{"formula": "monoclinic HfO2", "sg": "P21/c", "case": "S migration by the interstitial mechanism, path: the lowest for long-range travel within one plane, charge +2", "xc": "DFT-r2SCAN", "remark": "a rival form or path lies close; not checked against measurements", "migration volume (positive if pressure raises the barrier) [Å³]": 11.1, "rate of change of the diffusion barrier with equibiaxial tensile strain in the (001) plane [meV/%]": 88, "dE_m/dε (uniaxial stress ∥ [100], tensile ε > 0) [meV/%]": -62}
{"formula": "2H-aluminum nitride", "case": "migration of the Si_Al–Va_Al pair, path: the lowest for long-range travel within one plane, charge -2", "xc": "DFT-HSE06", "remark": "a rival form or path lies close; not checked against measurements", "migration volume (positive if pressure raises the barrier) [Å³]": -4.6, "rate of change of the diffusion barrier with equibiaxial tensile strain in the (001) plane [meV/%]": 106, "lower limit over orientations of the slope of hopping barrier versus tensile strain, uniaxial loading along [100] [meV/%]": -13, "upper limit over orientations of the slope of hopping barrier versus tensile strain, uniaxial loading along [100] [meV/%]": 139}
{"formula": "beta-Ga2O3", "sg": "C2/m", "case": "Al migration by the vacancy mechanism, path: the lowest for long-range travel along one line, on Ga's site, paired with a vacancy of Ga, charge -3", "xc": "DFT-r2SCAN", "remark": "depends on the cell's size; a rival form or path lies close; not checked against measurements", "migration volume (positive if pressure raises the barrier) [Å³]": 5.8, "rate of change of the diffusion barrier with equibiaxial tensile strain in the (001) plane [meV/%]": -57, "dE_m/dε (uniaxial stress ∥ [100], tensile ε > 0) [meV/%]": 93}
{"formula": "ordered Hf0.5Zr0.5O2", "sg": "Pc", "case": "W interstitial migration, an ordered alloy, path: the lowest for long-range travel along one line, charge +2", "xc": "DFT-PBEsol", "remark": "a rival form or path lies close; not checked against measurements", "migration volume (positive if pressure raises the barrier) [Å³]": -3.7, "rate of change of the diffusion barrier with equibiaxial tensile strain in the (001) plane [meV/%]": 195, "dE_m/dε (uniaxial stress ∥ [100], tensile ε > 0) [meV/%]": -14}
{"formula": "cubic diamond (carbon)", "case": "O interstitial migration, path: the lowest for long-range travel, charge 0", "xc": "DFT-HSE06", "remark": "the same calculation in r2SCAN missed its lab check", "migration volume (positive if pressure raises the barrier) [Å³]": -0.1, "lowest slope of migration energy vs. tensile biaxial strain in the (001) plane among hop orientations [meV/%]": -195, "biaxial strain sensitivity of the activation energy for migration, (001) plane, tension positive, signed maximum over orientations [meV/%]": 399, "lower limit over orientations of the slope of hopping barrier versus tensile strain, uniaxial loading along [110] [meV/%]": -97, "upper limit over orientations of the slope of hopping barrier versus tensile strain, uniaxial loading along [110] [meV/%]": 223}
{"formula": "CaF2-type cobalt disilicide", "case": "migration of the B_Si–Va_Si pair, path: the lowest for long-range travel", "xc": "DFT-PBEsol", "remark": "a rival form or path lies close; not checked against measurements", "migration volume (positive if pressure raises the barrier) [Å³]": 2.1, "lowest slope of migration energy vs. tensile biaxial strain in the (001) plane among hop orientations [meV/%]": -89, "biaxial strain sensitivity of the activation energy for migration, (001) plane, tension positive, signed maximum over orientations [meV/%]": 22, "lower limit over orientations of the slope of hopping barrier versus tensile strain, uniaxial loading along [100] [meV/%]": -32, "upper limit over orientations of the slope of hopping barrier versus tensile strain, uniaxial loading along [100] [meV/%]": 37}
{"formula": "hexagonal gallium nitride", "case": "W interstitial migration, path: the lowest for long-range travel within one plane, charge +2", "xc": "DFT-HSE06", "remark": "a rival form or path lies close; not checked against measurements", "migration volume (positive if pressure raises the barrier) [Å³]": 0.4}
{"formula": "Rh", "sg": "Fm-3m", "case": "Ta migration by the vacancy mechanism, path: the lowest for long-range travel, on Rh's site, paired with a vacancy of Rh", "xc": "DFT-PBEsol", "remark": "a rival form or path lies close; this method missed its lab check", "migration volume (positive if pressure raises the barrier) [Å³]": 2.8, "lowest slope of migration energy vs. tensile biaxial strain in the (111) plane among hop orientations [meV/%]": -98, "biaxial strain sensitivity of the activation energy for migration, (111) plane, tension positive, signed maximum over orientations [meV/%]": -55, "lower limit over orientations of the slope of hopping barrier versus tensile strain, uniaxial loading along [100] [meV/%]": -141, "upper limit over orientations of the slope of hopping barrier versus tensile strain, uniaxial loading along [100] [meV/%]": 54}
{"formula": "cubic Y2O3", "sg": "Ia-3", "case": "F migration by the vacancy mechanism, path: the lowest for long-range travel, on O's site, paired with a vacancy of O, charge +1", "xc": "DFT-r2SCAN", "remark": "a rival form or path lies close; not checked against measurements", "migration volume (positive if pressure raises the barrier) [Å³]": -0.4, "lowest slope of migration energy vs. tensile biaxial strain in the (001) plane among hop orientations [meV/%]": -105, "biaxial strain sensitivity of the activation energy for migration, (001) plane, tension positive, signed maximum over orientations [meV/%]": 65, "lower limit over orientations of the slope of hopping barrier versus tensile strain, uniaxial loading along [110] [meV/%]": -66, "upper limit over orientations of the slope of hopping barrier versus tensile strain, uniaxial loading along [110] [meV/%]": 41}
{"formula": "Au", "sg": "Fm-3m", "case": "O migration by the interstitial mechanism, path: the lowest for long-range travel", "xc": "DFT-r2SCAN", "remark": "the same calculation in PBEsol missed its lab check", "migration volume (positive if pressure raises the barrier) [Å³]": -0.1, "lowest slope of migration energy vs. tensile biaxial strain in the (111) plane among hop orientations [meV/%]": -27, "biaxial strain sensitivity of the activation energy for migration, (111) plane, tension positive, signed maximum over orientations [meV/%]": 10, "dE_m/dε (uniaxial stress ∥ [100], tensile ε > 0) [meV/%]": 0}
{"formula": "diamond cubic silicon", "case": "Hf interstitial migration, path: the lowest for long-range travel, charge +1", "xc": "DFT-PBEsol", "remark": "a change of spin could lower the barrier; the same calculation in r2SCAN missed its lab check", "migration volume (positive if pressure raises the barrier) [Å³]": 7.9, "rate of change of the diffusion barrier with equibiaxial tensile strain in the (001) plane [meV/%]": -56, "lower limit over orientations of the slope of hopping barrier versus tensile strain, uniaxial loading along [110] [meV/%]": -77, "upper limit over orientations of the slope of hopping barrier versus tensile strain, uniaxial loading along [110] [meV/%]": 25}
{"formula": "diamond-cubic germanium", "case": "In interstitial migration, path: the lowest for long-range travel, charge +1", "xc": "DFT-PBEsol", "remark": "a rival form or path lies close; the same calculation in r2SCAN missed its lab check", "migration volume (positive if pressure raises the barrier) [Å³]": 5.9, "lowest slope of migration energy vs. tensile biaxial strain in the (001) plane among hop orientations [meV/%]": -29, "biaxial strain sensitivity of the activation energy for migration, (001) plane, tension positive, signed maximum over orientations [meV/%]": -28, "lower limit over orientations of the slope of hopping barrier versus tensile strain, uniaxial loading along [110] [meV/%]": -52, "upper limit over orientations of the slope of hopping barrier versus tensile strain, uniaxial loading along [110] [meV/%]": 24}